HSE06 ΔSCF on r2SCAN geometries run on amorphous 5:1:6 indium-gallium-zinc oxide, In atom (neighbours O at 2.12, 2.17, 2.18 and 2.20 Å; H at 1.86 Å; nearest metal Zn at 3.17 Å; 1.86 Å from the defect) at an O vacancy with one H 2.0 Å away (charge -1; as H on metal; the missing O was bonded to 1 In, 1 Ga and 1 Zn; the metals nearest to the vacant site are Zn at 1.6 Å, Ga at 1.7 Å, In at 2.3 Å, Zn at 3.4 Å and In at 3.4 Å) (remark: not checked against measurements; a learned potential made the glass; it may ionize in a larger cell; metals trap two of the electrons, and in HSE06 such forms are almost never as stable as charge +1; without the cell's charged background, about 0.2 eV higher per unit of positive charge) finished: core-level In 3d binding-energy shift (relative to its element's mean in the defect-free film) = -0.05 eV
r2SCAN ΔSCF run on amorphous 3:2:1 indium-gallium-zinc oxide, In atom (neighbours O at 2.09, 2.12, 2.15, 2.24, 2.28 and 2.30 Å; nearest metal Ga at 3.01 Å), defect-free, quenched sample 4 (remark: not checked against measurements; a learned potential made the glass) finished: core-level In 3d binding-energy shift (relative to its element's mean in the defect-free film) = -0.14 eV
LAK ΔSCF on r2SCAN geometries run on low-density a-InGaZnO4 model with ρ = 4.75 g·cm⁻³, In atom (with a share of the trapped electrons; neighbours O at 2.13, 2.14, 2.14, 2.19 and 2.38 Å; nearest metal Zn at 2.88 Å; 2.39 Å from the defect) at an O vacancy holding one H (charge -1; as H on metal; the missing O was bonded to 2 In, 1 Ga and 1 Zn; nearest metals In at 1.7 Å, Ga at 2.0 Å, In at 2.4 Å, Zn at 2.7 Å and Zn at 3.4 Å) (remark: not checked against measurements; a learned potential made the glass; it may ionize in a larger cell; metals trap two of the electrons, and in HSE06 such forms are almost never as stable as charge +1; without the cell's charged background, about 0.2 eV higher per unit of positive charge) finished: core-level In 3d binding-energy shift (relative to its element's mean in the defect-free film) = -0.49 eV
LAK ΔSCF on r2SCAN geometries run on amorphous In-Ga-O with In:Ga = 1:1, In atom (with a share of the trapped electrons; neighbours O at 2.07, 2.17, 2.48 and 2.62 Å; nearest metal In at 2.73 Å; 2.67 Å from the defect) at interstitial H (charge -1; as a hydroxyl; nearest metals Ga at 2.4 Å, Ga at 2.6 Å, Ga at 2.6 Å, In at 2.7 Å and In at 3.4 Å) (remark: not checked against measurements; a learned potential made the glass; metals trap two of the electrons, and in HSE06 such forms are almost never as stable as charge +1; without the cell's charged background, about 0.2 eV higher per unit of positive charge) finished: core-level In 3d binding-energy shift (relative to its element's mean in the defect-free film) = -0.26 eV
LAK ΔSCF on r2SCAN geometries run on amorphous 2:3:1 indium-gallium-zinc oxide, In atom (neighbours O at 2.12, 2.12, 2.18, 2.19, 2.22 and 2.23 Å; nearest metal Ga at 3.14 Å; 2.6 Å from the defect) at interstitial H (charge +1; as a hydroxyl; nearest metals Ga at 2.5 Å, In at 2.6 Å, In at 2.8 Å, In at 2.8 Å and In at 3.1 Å) (remark: not checked against measurements; a learned potential made the glass; without the cell's charged background, about 0.2 eV higher per unit of positive charge) finished: core-level In 3d binding-energy shift (relative to its element's mean in the defect-free film) = 0.12 eV